- Cs₂TaSI₅ [I4mm]: r²SCAN+rVV10+SOC hole mass (harmonic mean over directions) 0.724 m_e
- ordered Mg₀.₅Cd₀.₅GeP₂ [I4̄]: LMBJ hole mass (harmonic mean over directions) 0.354 m_e
- Cu2ZnI3Cl [Cm]: DFT-r2SCAN hole mass (harmonic mean over directions) 0.806 m_e, highest zone-centre vibration of the computed cell 236.3 cm⁻¹, energy of mixing from Cu2ZnI4 and Cu2ZnCl4 in the P-42m structure 16.67 meV/atom
- ordered Cs₀.₂₅Rb₀.₅K₀.₂₅H [Cmmm]: DFT-r2SCAN hole mass (harmonic mean over directions) 0.963 m_e, highest zone-centre vibration of the computed cell 747.1 cm⁻¹, energy of mixing from Rb3KH4 and Cs3KH4 in the Cmmm structure 0.501 meV/atom
- ordered Ga₀.₈Al₀.₂P₀.₈As₀.₂ [Imm2]: optB86b-vdW hole mass (harmonic mean over directions) 0.225 m_e
- ordered Mg₀.₂₅Cd₀.₅Hg₀.₂₅Se [Pmm2]: rMS-RPBEl (remark: doubtful) hole mass (harmonic mean over directions) 0.235 m_e
- K₂HgPbO₄ [P2/m]: EV93 hole mass (harmonic mean over directions) 1.504 m_e
- BeZnCd4S6 [Cm]: DFT-r2SCAN hole mass (harmonic mean over directions) 0.475 m_e, highest zone-centre vibration of the computed cell 484.4 cm⁻¹, energy of mixing from BeCd2S3 and ZnCd2S3 in the Cmc21 structure 3.411 meV/atom
- ordered In₀.₈Al₀.₂P₀.₂Sb₀.₈ [I4̄m2]: DFT-r2SCAN hole mass (harmonic mean over directions) 0.075 m_e
- Hg2SiGeP4 [I-4]: DFT-PBEsol hole mass (harmonic mean over directions) 0.135 m_e, shear modulus (Hill average) 40.75 GPa, Young's modulus (Hill average) 104.5 GPa, elastic constant C11 118.1 GPa, elastic constant C12 60.44 GPa
- RbAsCl₃F [P1]: TASK (remark: doubtful) hole mass (harmonic mean over directions) 3.235 m_e
- Ir₂SbAsSe₂ [P2₁]: DFT-PBEsol hole mass (harmonic mean over directions) 0.404 m_e, shear modulus (Hill average) 93.88 GPa, Young's modulus (Hill average) 235.5 GPa, highest zone-centre vibration of the computed cell 259.2 cm⁻¹, energy of mixing from IrSbSe and IrAsSe in the P213 structure 28.62 meV/atom, Poisson's ratio (Hill average) 0.254
- CsBrCl2 [R-3m]: DFT-r2SCAN hole mass (harmonic mean over directions) 2.306 m_e, shear modulus (Hill average) 6.69 GPa, Young's modulus (Hill average) 17.10 GPa, elastic constant C11 23.01 GPa, elastic constant C12 9.11 GPa
- Na₃HCl₂ [P3̄m1]: DFT (LDA) hole mass (harmonic mean over directions) 1.936 m_e
- CaPbCdO₂ICl [Cm]: DFT-r2SCAN hole mass (harmonic mean over directions) 1.240 m_e, highest zone-centre vibration of the computed cell 496.6 cm⁻¹, energy of mixing from CaPbCdO2Cl2 and CaPbCdO2I2 in the Cm structure -2.405 meV/atom
- RbCd₂BO₃BrCl [R3]: DFT-PBEsol hole mass (harmonic mean over directions) 2.128 m_e, shear modulus (Hill average) 8.16 GPa, Young's modulus (Hill average) 21.93 GPa, highest zone-centre vibration of the computed cell 1229 cm⁻¹, energy of mixing from RbCd2BO3Br2 and RbCd2BO3Cl2 in the R32 structure -0.336 meV/atom, Poisson's ratio (Hill average) 0.343
- ordered Al₀.₅Ga₁.₅SiO₅ [Pnn2]: DFT-PBEsol hole mass (harmonic mean over directions) 3.494 m_e, shear modulus (Hill average) 71.77 GPa, Young's modulus (Hill average) 184.1 GPa, highest zone-centre vibration of the computed cell 1056 cm⁻¹, energy of mixing from Al2SiO5 and Ga2SiO5 in the Pnnm structure 3.104 meV/atom, Poisson's ratio (Hill average) 0.283
- Ca₃SnF₂ [Cmcm]: r²SCAN+D3(BJ) (remark: doubtful) hole mass (harmonic mean over directions) 0.572 m_e
- Hf₂Pt₂AlSb [I4̄2d]: DFT-PBEsol (remark: doubtful) hole mass (harmonic mean over directions) 0.596 m_e
- ordered ZnS₀.₂Te₀.₈ [I4̄m2]: DFT-PBEsol hole mass (harmonic mean over directions) 0.203 m_e, shear modulus (Hill average) 25.29 GPa, Young's modulus (Hill average) 65.70 GPa, elastic constant C11 95.23 GPa, elastic constant C12 26.06 GPa
- ordered AlSeBr₀.₂₅Cl₀.₂₅I₀.₅ [P1]: HSE06+D3(BJ) (remark: doubtful) hole mass (harmonic mean over directions) 0.636 m_e
- Li₃BrICl [Cc]: DFT-r2SCAN (remark: doubtful) hole mass (harmonic mean over directions) 1.890 m_e
- Ag₂ZrF₆ [P3̄1m]: DFT-PBEsol (remark: doubtful) hole mass (harmonic mean over directions) 8.573 m_e
- ScLiO2 [P63/mmc]: MS0 hole mass (harmonic mean over directions) 1.205 m_e